DFT-r2SCAN gives YZr2Ga (space group Cmcm) a width of hyperbolic range of 0.00 eV and a mean interband ε2 from 800 to 2500 nm of 42. DFT-r2SCAN gives Y2BiO2 (space group I4/mmm) a width of hyperbolic range of 1.96 eV and a mean interband ε2 from 800 to 2500 nm of 1.4. DFT-r2SCAN gives La2AuGa10 (space group I4/mmm) a width of hyperbolic range of 0.00 eV and a mean interband ε2 from 800 to 2500 nm of 44. DFT-r2SCAN predicts that Sr2PtZn3 (space group Fmmm) has a width of hyperbolic range of 0.00 eV and a mean interband ε2 from 800 to 2500 nm of 27. DFT-r2SCAN predicts that Ba2Pd4BiAs3 (space group P-4m2) has a width of hyperbolic range of 0.00 eV and a mean interband ε2 from 800 to 2500 nm of 32. DFT-r2SCAN gives HfVRh6 (space group P4/mmm) a width of hyperbolic range of 0.00 eV and a mean interband ε2 from 800 to 2500 nm of 56. DFT-r2SCAN gives LaMn2Al2C (space group P4/mmm) a width of hyperbolic range of 0.00 eV and a mean interband ε2 from 800 to 2500 nm of 31. DFT-r2SCAN predicts that Ca2ScPd5Zn2 (space group P4/mbm) has a width of hyperbolic range of 0.00 eV and a mean interband ε2 from 800 to 2500 nm of 42.